DFT results

Within r2SCAN+rVV10, CuAsF5 [#15] is found to have a computed least direct gap of 1.99 eV.
ordered Rb1.5Na0.5MgBr4 [#164] was studied in r2SCAN+rVV10, where its electron mass (in the ab plane) equals 0.37 m_e and its electron mass (along c) equals 0.35 m_e.